DFT results

Task: estimate the r2SCAN+rVV10 result for K3LiFeH6 in R-3c.
Answer: ΔHf -0.28 eV per atom

Q: What does DFT-r2SCAN give for AuAlSi2As4 in I-4?
A: The magnetic moment per atom is 0.00 μ_B/atom.

Task: estimate the Boltzmann equation in PET-MAD, on a structure that the potential relaxed and DFT didn't result for Be3HgPo4 in P-43m (temperature: 300).
Answer: MLIP-BTE fraction of phonon thermal conductivity arising from intermode tunneling at 300 K 2.23 %, relative weight of the four-phonon channel in the scattering of phonons that carry heat, from MLIP-based Boltzmann transport at 300 K 13.9 %, thermal-conductivity-weighted median phonon mean free path at 300 K from the BTE with a machine-learning interatomic potential 39.8 nm, BTE-calculated a-axis lattice thermal conductivity κL at T = 300 K using a machine learning potential (MLP) 4.18 W/m-K, κph,b (300 K, MLIP + BTE) 4.18 W/m-K and c-axis κ_lat at 300 K from Boltzmann transport with a machine-learned force field 4.18 W/m-K

Q: What does DFT-r2SCAN give for YIn2 in I4_1/amd?
A: The r²SCAN fraction of the positive part of CTE(300 K) compensated by modes with γi < 0 is 0.00 %, the mean linear thermal expansion coefficient at 300 K within the full quasi-harmonic approximation (r2SCAN) is 18.0 ppm/K and the thermal expansion mismatch (r2SCAN mean αL over 300–1000 K vs. 8 × 10⁻⁶/K) is 8.8 ppm/K.

Task: estimate the DFT-r2SCAN result for Li2ZrTiPt2Ga2 in R3m.
Answer: ΔHf -0.89 eV per atom

Q: What does r2SCAN+rVV10 give for Zr3TiO8(21-3) in P2_1/c?
A: The surface energy per unit area is 1.46 J m⁻².

Task: estimate the DFT-r2SCAN result for BaPt2S3 in P4_12_12.
Answer: compression modulus 71 GPa

Task: estimate the r2SCAN+rVV10 result for CdGa2SnAs4 in I-42m.
Answer: magnetic moment per atom 0.00 μ_B/atom

Q: What does DFT-HSE06 give for PbRu2O6 in P-31m?
A: The calculated electronic band gap is 1.28 eV.

Q: What does r2SCANh give for MgW2O7 in P2_1/m?
A: The calculated minimum vertical gap between the valence and conduction bands is 4.26 eV, the calculated fundamental gap including spin–orbit effects is 4.07 eV, the ρ is 6.08 g/cm³ and the decomposition energy ΔEd (compound minus competing phases) is 104 meV atom⁻¹.

Task: estimate the r2SCAN+rVV10 result for InSiSe3 in C2/m.
Answer: ΔHf -0.62 eV per atom

Task: estimate the DFT-r2SCAN result for Li3In7 in P63mc.
Answer: calculated electronic band gap 0.00 eV